compound; symmetry; system; functional; remark; result
the gas-phase reaction AuMe3(PMe3) + HF → AuMe2F(PMe3) + CH4; -; -; transition-state theory on ωB97M(2)//PBE0-D3(BJ); "not checked against measurements; the barrier from the reactants' complex may be much higher"; "log10 of the rate per molecule in s⁻¹ under 100 Pa of the co-reactant (200 °C) -4.4; log10 of the rate per molecule in s⁻¹ under 100 Pa of the co-reactant (300 °C) -3.1; log10 of the rate per molecule in s⁻¹ under 100 Pa of the co-reactant (400 °C) -2.2"
low-density a-InGaZnO₄ (ρ = 5.24 g/cm³); -; "Ga atom (bonded to 4 O; 3.22 Å from the defect) at an O vacancy (charge 0; the missing O was bonded to 2 In and 1 Zn; nearest metals In at 1.6 Å, In at 1.7 Å, Zn at 2.2 Å, Ga at 3.2 Å and Zn at 3.3 Å)"; r²SCAN; "not checked against measurements; a learned potential made the glass; with the core hole its sign may differ"; "initial-state Ga 1s binding-energy shift (relative to its element's mean in the defect-free film) 0.12 eV; initial-state Ga 1s binding-energy shift (relative to the same atom without the defect) 0.21 eV"
5-layer stack of BN in Ab Ca Bc Ca Ac stacking; -; sites lettered from the bottom, anions in capitals; rev-vdW-DF2 with spin-orbit coupling; not checked against measurements; "mean electrostatic potential at layer 2's atoms minus layer 1's (from the bottom) -108.1 mV; mean electrostatic potential at layer 3's atoms minus layer 2's (from the bottom) -135.0 mV; mean electrostatic potential at layer 4's atoms minus layer 3's (from the bottom) 132.9 mV; mean electrostatic potential at layer 5's atoms minus layer 4's (from the bottom) -24.2 mV"
sinoite (Si₂N₂O); -; defect pair of N on the O site and a F-for-O substitution, charge 0, Cs symmetry; PBEsol at r2SCAN's lattice; -; "mean distance from N to 2 Si neighbours (for the defect's N) 1.625 Å; mean distance from F to 2 Si neighbours (for the defect's F) 1.788 Å"
CO(ads) → C(ads) + O(ads) on Ir(111); -; -; harmonic transition-state theory on optB88-vdW//rev-vdW-DF2; the same calculation in rev-vdW-DF2 missed its lab check on barriers; "log10 of the forward rate constant in s⁻¹ (200 °C) -21.7; log10 of the forward rate constant in s⁻¹ (300 °C) -15.8; log10 of the forward rate constant in s⁻¹ (400 °C) -11.7; log10 of the backward rate constant in s⁻¹ (300 °C, per site at unit coverages) -3.0; log10 of the reaction probability per collision from the gas (300 °C) -13.5"
one Mn atom filling a monovacancy 4.4 Å beneath the W(110) surface; -; -; r2SCAN+rVV10 on rescaled rev-vdW-DF2 geometries; the same calculation in rev-vdW-DF2 missed its lab check on pure metals; substitution energy (Mn taken from a free Mn atom, W returned to solid W) -2.87 eV
the reaction Al(CH3)2Cl* + TiI4* → Al(CH3)2ClI* + TiI3* on Al-terminated Al3Ti(110); -; -; rev-vdW-DF2; "this method missed its lab check; an adsorbate has partly split; close to its periodic image, so may depend on the cell's size; only an estimate, as no saddle converged"; activation barrier from the separately adsorbed reactants 0.21 eV
gas-phase reaction Ta(CF3)Cl4 → Ta(CF3)Cl3 + Cl; -; -; ωB97M-V//PBE0-D3(BJ); -; "bond dissociation enthalpy at 298 K 353.5 kJ/mol; Gibbs energy of reaction at 298 K and 1 bar 309 kJ/mol; Gibbs energy of reaction at 500 K and 1 bar 280 kJ/mol; Gibbs energy of reaction at 700 K and 1 bar 251 kJ/mol"
quartz (SiO₂); No. 154; defect pair of H at an interstitial site and a C-for-Si substitution, charge +1, C1 symmetry, local vibrational mode: the highest of 6, mainly a stretch of O-H; RPBE at r2SCAN's lattice; -; harmonic wavenumber 3626 cm-1
gas-phase reaction Al(GeH₃)Cl₂⁻ → Al(GeH₃)Cl⁻ + Cl; -; -; ωB97M-V//ωB97X-D3(BJ); not checked against measurements; dissociation energy at 0 K 4.12 eV
Mo(CO)₆(ads) on hex. MoSi₂(10-11) (Si-term.); -; -; optB88-vdW//rev-vdW-DF2; the same calculation in rev-vdW-DF2 missed its lab check; "adsorption energy (negative if bound) -0.55 eV; formation energy (against Mo(s), CH4(g), H2O(g) and H2(g)) 10.18 eV"
CH₃C(O)CHC(CH₂)O ligand detachment from Ir(CH₃C(O)CHC(CH₂)O)(CO)₂* to give Ir(CO)₂* and CH₃C(O)CHC(CH₂)O* on the Al/Ir termination of IrAl(110); -; -; r2SCAN+rVV10//rev-vdW-DF2; the same calculation in rev-vdW-DF2 missed its lab check; activation barrier from the adsorbed reactant 1.07 eV